First-principles data

Q: What does r2SCAN+rVV10 give for one triplet O2 molecule in SiO<sub>2</sub> (amorphous, Si:OH = 6:1, model formula Si<sub>36</sub>O<sub>75</sub>H<sub>6</sub>) (at the saddle point for passage through one cell's bottleneck, whose centre lies 2.37 Å from the closest atom of the undistorted glass network, closest approach 2.64 Å between O and O) (remark: the glass is a bond-switching model; the search can miss sites where the gas takes an electron or reacts)?
A: The overall charge on the molecule by Bader partitioning is -0.03 e, the molecular spin moment ratio μ<sub>mol</sub>/μ<sub>free</sub> is 0.99, the length of the intramolecular bond (r<sub>intra</sub>) is 1.226 Å, the largest single-atom displacement of the glass network is 0.22 Å and the deformation energy of the glass is 0.09 eV.

Task: estimate the r2SCAN + Kubo-Greenwood on PBEsol geometries result for randomly placed Ru atoms on Ta sites in TaC (space group Fm-3m) (2.9 per 100 lattice sites, or 6% of the Ta sites, atoms at rest, averaged over directions) (remark: not checked against measurements).
Answer: ρ<sub>0</sub> 48.4 uOhm cm and residual resistivity per unit defect concentration 17 μΩ cm per % of sites

Task: estimate the PBE0-D3(BJ) result for the gas-phase reaction In(NMe2)(OiPr)2 → In(OiPr)2 + NMe2 (remark: not checked against measurements).
Answer: reaction enthalpy for bond cleavage at 298 K 205.0 kJ mol⁻¹ and molar reaction entropy Δ_rS_m at 298 K and 1 bar 179 J/(mol K)

Task: estimate the RPBE//rev-vdW-DF2 result for MoO2Br2 adsorbed on Mo(110) precovered with 10.7 Si per nm² (1.12 nm² cell) (remark: the same calculation in rev-vdW-DF2 missed its lab check on clean surfaces; an adsorbed state may be short-lived).
Answer: E<sub>ads</sub> (negative if bound) -0.58 eV

Task: estimate the optB88-vdW//rev-vdW-DF2 result for adsorbed CH<sub>3</sub> on Si-terminated IrSi(011), with lattice axes ordered b < a < c (simulation cell of 1.57 nm² in the surface plane) (remark: not checked against measurements; the surface itself rearranges; a forced packing, past saturation).
Answer: average E<sub>ads</sub> at 12.7 adsorbates/nm², negative for exothermic adsorption -1.45 eV

Q: What does r2SCAN+rVV10 give for a vacuum-separated Hf<sub>0.5</sub>Zr<sub>0.5</sub>O<sub>2</sub> (100) slab containing 6 cation planes and constructed from the antipolar orthorhombic structure (space group Pbca) (indexed on a 10.0 × 5.2 × 5.1 Å cell, Hf and Zr in alternate planes, in-plane lattice relaxed, with areas as cut, bare) (remark: not checked against measurements)?
A: The lower principal in-plane strain from the bulk's lattice (positive if tensile) is -0.52 %, the higher principal in-plane strain from the bulk's lattice (positive if tensile) is 1.17 % and the energy gained by relaxing the in-plane lattice is 4.5 meV per cation.

Q: What does r2SCAN+rVV10 give for vacancy-compensated Al-doped Pca2₁ ZrO<sub>2</sub>, Al on 6.25% of cation sites and vacancies on 1.56% of O sites ((001) film with ε<sub>xx</sub> = ε<sub>yy</sub> = -3% in the film plane, one quasirandom Zr<sub>30</sub>Al<sub>2</sub>O<sub>63</sub> supercell, monodomain, index 1 for the long axis, index 3 for the polarization direction relative to fluorite) (remark: functionals disagree widely)?
A: The clamped-ion e33 is 0.63 C/m² and the internal-relaxation part of the piezoelectric stress coefficient e33 is -0.91 C/m².

Q: What does ωB97M-V//ωB97X-D3(BJ) give for the gas-phase dissociation ZnEt2(NHMe2)⁺ → ZnEt2⁺ + HNMe2 (remark: not checked against measurements)?
A: The dissociation energy at 0 K is 1.58 eV.

Q: What does r2SCAN+rVV10//rev-vdW-DF2 give for Nb(N(CH<sub>3</sub>)<sub>2</sub>)5 adsorbed on the Si-terminated NbSi<sub>2</sub>(10-12) surface (remark: the same calculation in rev-vdW-DF2 missed its lab check on binding energies)?
A: The harmonic ΔG<sub>ads</sub> at 200 °C, 10 Pa is 0.45 eV, the harmonic ΔG<sub>ads</sub> at 300 °C, 10 Pa is 0.74 eV and the harmonic ΔG<sub>ads</sub> at 400 °C, 10 Pa is 1.03 eV.

Task: estimate the transition-state theory on rev-vdW-DF2//r2SCAN+rVV10 result for bis(ethylcyclopentadienyl)ruthenium adsorbed on a full inhibitor layer of butylphosphonic acid (bound by BuPO3H2 → PC4H10O3* + ½ H2; 5.6 per nm²) on TiN(100) (clean surface) (1.78 nm² periodic slab, gas held at 10 Pa) (remark: not checked against measurements; its electronic state is in doubt; with estimated vibrations).
Answer: log10 θ<sub>mol</sub>,eq (fractional, non-reactive) at 250 °C -11.4

Task: estimate the HISS result for a silicon–oxygen divacancy in low quartz (SiO<sub>2</sub>) (μ<sub>tot</sub>(q = +2) = 0 μB, μ<sub>tot</sub>(q = +1) = 1 μB, q = +2 in a metastable atomic configuration) (remark: a lower electronic state was found; it has rearranged away from the named sites; one charge is never the lowest (negative U); an unsure charge correction).
Answer: mass-weighted atomic displacement between the relaxed +2 and +1 charge states 19.20 amu^½ Å and largest atom displacement on changing charge state, +2/+1 1.37 Å

Q: What does PBEsol give for polar orthorhombic (Pca21) Hf0.5Zr0.5O2 with Co on 3.12% of the cation sites and compensating vacancies on 1.56% of the O sites (stress-free, one quasi-random Zr16Hf15CoO63 cell, uniform polarization reversal with oxygen crossing the cation planes, through Pbcm) (remark: the same calculation in r2SCAN+rVV10 missed its lab check; real films switch at far lower fields)?
A: The E<sub>c</sub> (intrinsic, max. path slope, forward) is 15.6 MV/cm and the intrinsic coercive field from the maximum slope of the switching path, backward is 15.6 MV/cm.

Task: estimate the r2SCAN+rVV10 result for the reaction Zn* + 2 F* + CH4(g) → ZnF(CH3)(g) + HF(g) at the added Zn atom (originally bonded to 5 F) on ZnF<sub>2</sub>(110) carrying one additional ZnF<sub>2</sub> formula unit (lateral cell area of 1.65 nm²) (remark: this method missed its lab check on which materials etch).
Answer: total reaction energy per atom removed 3.18 eV

Q: What does r2SCAN on r2SCAN+rVV10 geometries give for an O atom (in C4H12HfO4; bonded to C and Hf; O-C 1.40 Å, O-Hf 1.95 Å) of reacted Hf(OMe)4 (inserted into a surface Ge-Si bond) on Si<sub>0.5</sub>Ge<sub>0.5</sub>(100)-2×1 with 1 ML of H (one on every dimer atom) (adsorbed at an areal density of 0.82/nm²) (remark: one random arrangement of the alloy; other products may be lower)?
A: The ground-state q<sub>Bader</sub>(O) is -1.22 e, the Bader charge of O with the core hole (hole charge included) is -0.71 e and the adsorbate Bader electron gain in the core-hole state (overstates charge transfer) is 0.23.

Task: estimate the B2GP-PLYP-D3(BJ)//ωB97X-D3(BJ) result for the gas-phase dissociative electron attachment e⁻ + Ta(NtBu)(NH2)2 → Ta(NH2)2 + NtBu⁻ (remark: not checked against measurements).
Answer: 0 K thermochemical limit for the reaction 6.02 eV

Task: estimate the HSE06 result for a regular C-C bond with added F near the interface of SiO2 on the polar faces of 4H-SiC (model 4) (in the 4H-SiC, 1.1 Å away from interface 1 with SiO<sub>2</sub>, Si face (0001)) (remark: one site in one model; the passivant doesn't stay bonded at the defect; the defect moves or rebonds away from this site; this method missed its lab check).
Answer: C-13 A<sub>iso</sub> for the atom with the most unpaired spin in the 0 charge state 178.1 MHz